{"compound": "hexagonal Co3Mo", "space_group": "P-6m2", "method": "r²SCAN", "electronic DOS in a window of about ±0.2 eV centered on the Fermi energy [states/eV per atom]": 0.980, "average band velocity magnitude at EF [10⁵ m/s]": 3.227, "degree of spin polarisation around EF [%]": -45.76, "largest on-site spin moment [μ_B]": 1.953}
{"compound": "cubic Rh3Ti", "space_group": "Pm-3m", "system": "+3.6% biaxial strain in (110), no Poisson relaxation", "method": "PBEsol", "remark": "doubtful: the k-mesh, or the interpolation on it, may be too coarse", "electronic DOS in a window of about ±0.2 eV centered on the Fermi energy [states/eV per atom]": 1.041}
{"compound": "hexagonal NbRbBr3", "space_group": "P6_3/mmc", "method": "PBEsol", "remark": "doubtful: a missing or small moment may come from starting with too little spin, or none", "electronic DOS in a window of about ±0.2 eV centered on the Fermi energy [states/eV per atom]": 0.128}
{"compound": "tetragonal Ga2CaSb", "space_group": "P4/mmm", "method": "LDA", "electronic DOS in a window of about ±0.2 eV centered on the Fermi energy [states/eV per atom]": 0.414}
{"compound": "monoclinic PbGaZn4Ag2Ba2", "space_group": "C2", "method": "SOGGA", "electronic DOS in a window of about ±0.2 eV centered on the Fermi energy [states/eV per atom]": 0.471}
{"compound": "tetragonal TlMg5Ag4", "space_group": "P4/mmm", "system": "+3% isotropic strain within the (001) plane", "method": "PBEsol", "electronic DOS in a window of about ±0.2 eV centered on the Fermi energy [states/eV per atom]": 0.318, "half-trace of the in-plane stress tensor (compression negative) [GPa]": 1.602}
{"compound": "tetragonal molybdenum(IV) oxide", "system": "-0.75% isotropic strain within the (110) plane", "method": "r²SCAN", "electronic DOS in a window of about ±0.2 eV centered on the Fermi energy [states/eV per atom]": 0.208, "degree of spin polarisation around EF [%]": 100, "largest on-site spin moment [μ_B]": 1.376, "energy relative to the unstrained structure [meV atom⁻¹]": 2.586, "half-trace of the in-plane stress tensor (compression negative) [GPa]": -4.902}
{"compound": "Ta2TiSi2C5", "space_group": "P3m1", "method": "HSE06", "electronic DOS in a window of about ±0.2 eV centered on the Fermi energy [states/eV per atom]": 0.173}
{"compound": "tetragonal AlNi4Y2Si3", "space_group": "P-4m2", "system": "+1.6% biaxial strain in (001), no Poisson relaxation", "method": "vdW-DF-C09", "remark": "doubtful", "electronic DOS in a window of about ±0.2 eV centered on the Fermi energy [states/eV per atom]": 0.544}
{"compound": "tetragonal Ga2AuPdCa", "space_group": "I-4m2", "system": "at 2.5 GPa", "method": "mTASK", "electronic DOS in a window of about ±0.2 eV centered on the Fermi energy [states/eV per atom]": 0.374}
{"compound": "tetragonal AlNi3Y2Ge4", "space_group": "P-4m2", "method": "vdW-DF-cx", "remark": "doubtful", "electronic DOS in a window of about ±0.2 eV centered on the Fermi energy [states/eV per atom]": 0.328}
{"compound": "tetragonal V5Se4", "space_group": "I4/m", "system": "+1.5% isotropic strain within the (001) plane", "method": "MVS", "remark": "doubtful: the average over energy may be far from the value at the Fermi level itself, and can even change the other way", "electronic DOS in a window of about ±0.2 eV centered on the Fermi energy [states/eV per atom]": 0.721}
{"compound": "tetragonal PdMn", "space_group": "P4/mmm", "system": "at 12 GPa", "method": "OFR2", "remark": "not the ground state", "electronic DOS in a window of about ±0.2 eV centered on the Fermi energy [states/eV per atom]": 0.377, "average band velocity magnitude at EF [10⁵ m/s]": 6.552, "degree of spin polarisation around EF [%]": -27.99, "largest on-site spin moment [μ_B]": 3.894, "experimental value": "PdMn (CuAuI type, P4/mmm) at ambient pressure: ordered moment 4.4 μB (for Mn, 298 K, neutron diffraction)"}
{"compound": "cubic InFeMn6O2", "space_group": "Fm-3m", "method": "MVS", "electronic DOS in a window of about ±0.2 eV centered on the Fermi energy [states/eV per atom]": 0.628, "degree of spin polarisation around EF [%]": -30.68, "largest on-site spin moment [μ_B]": 3.871}
{"compound": "In4GaSb5", "space_group": "R-3m", "system": "at 3 GPa", "method": "PBEsol", "electronic DOS in a window of about ±0.2 eV centered on the Fermi energy [states/eV per atom]": 0.542}
{"compound": "orthorhombic Ru2Ir3Cr", "space_group": "Amm2", "method": "r²SCAN", "electronic DOS in a window of about ±0.2 eV centered on the Fermi energy [states/eV per atom]": 0.744}